First-principles data

compound  space group  system  theory  remark  result
an extra Cu atom in amorphous SiO2 of ordinary density, built by bond switching  -  charge -1, mean over cells' lowest sites  DFT (r2SCAN)  this method missed its lab check; the glass is a bond-switching model  distance from Cu to its nearest neighbor 1.90 Å
IrO2  P42/mnm  F trapped at a vacancy of Ir, F next to 2 Ir and 1 O, host O displaced off the lattice sites, including the vacancy's formation, F taken from F2 gas, removed Ir referred to the pure element  RPBE on rescaled r2SCAN geometries  not checked against measurements  solution energy E_sol excluding zero-point energy 3.40 eV; ΔE_sol (with r2SCAN ZPE correction) 3.44 eV
amorphous phase of In-Ga-Zn-O with 2:1:1 cation stoichiometry  -  O atom (bonded to 4 In; 2.70 Å from the defect) at an O vacancy holding one H (charge +1; as H on metal; the missing O was bonded to 3 In and 1 Zn; nearest metals In at 1.9 Å, In at 2.5 Å, Zn at 2.6 Å, In at 2.7 Å and In at 3.3 Å)  DFT (r2SCAN)  such values missed their lab check; a learned potential made the glass; includes a lasting rearrangement of the glass  ¹⁷O QCC (C_Q) -1.95 MHz; asymmetry parameter of the nuclear quadrupole interaction 0.30
4-formula-unit SrTiO₃ perovskite supercell with 1 Ba substituted for Sr  -  (001) film at +2% biaxial strain, space group Pmm2, pseudocubic axes a ≤ b  PBEsol on r2SCAN+rVV10 geometries  this method missed its lab check; functionals give different space groups; for one orientation of the dopants  ε_∞ along a 5.65; ion-clamped dielectric constant along b 5.65; high-frequency dielectric constant along c 6.13
clean Si(001)-(2×1)  -  reaction AsH3(g) → AsH2* + H* (dissociative adsorption) at the two atoms of one dimer (bare Si and bare Si), 2.36 nm² cell  transition-state theory on rev-vdW-DF2//r2SCAN+rVV10  r2SCAN+rVV10 missed its lab check on barriers  log10 of the reaction rate per free site in s⁻¹ from the gas at 1 Torr and 400 °C 4.3; log10 of the reaction rate per free site in s⁻¹ from the gas at 1 Torr and 600 °C 3.9; log10 of the reaction rate per free site in s⁻¹ from the gas at 1 Torr and 800 °C 3.7; log10 of the reaction rate per free site in s⁻¹ from the gas at 1 Torr and 1000 °C 3.6; lg(k/s⁻¹), adsorbed state → TS, at 400 °C 9.0; lg(k/s⁻¹), adsorbed state → TS, at 600 °C 9.9
O3 adsorbed on α-cristobalite SiO2(101) with 2.4 OSiMe3 and 2.4 OH per nm²  -  coverage 0.61 per nm², intact  r2SCAN+rVV10  not checked against measurements; one of several forms of this termination; at best metastable, as a reacted form is lower in r2SCAN+rVV10  adsorption energy E_ads (negative = exothermic) -0.41 eV
amorphous Al₂O₃ with 7.2 OH/nm²  -  Mo(CO)6 adsorbed on a full inhibitor layer of trichloro(propyl)silane (bound by Si(nPr)Cl3 + H* → SiC3H7Cl2* + HCl; 2.7 per nm²), 1.11 nm² cell  r2SCAN+rVV10  not checked against measurements; one patch of a glass that a learned potential made; the slab has a lower form  molecular ΔE_ads (negative for binding) -0.72 eV
the reaction Cu(cod)* → Cu* + cod* on Cu(111)  -  cod: 1,5-cyclooctadiene  r2SCAN+rVV10//rev-vdW-DF2  the same calculation in rev-vdW-DF2 missed its lab check  energy barrier for the surface reaction from the adsorbed initial state 1.04 eV